DFT results

melt-quenched amorphous InGaZnO₄ (quench rate 270 K/ps), O atom (bonded to 1 In and 2 Ga; 3.01 Å from the defect) at an O vacancy holding one H (charge +1; as H on metal; the missing O was bonded to 1 In, 1 Ga and 2 Zn; nearest metals Ga at 1.9 Å, Zn at 2.4 Å, Zn at 2.5 Å, In at 2.8 Å and Ga at 3.3 Å) by LAK on r²SCAN geometries (remark: such values missed their lab check; a learned potential made the glass) → C_Q(¹⁷O) 4.69 MHz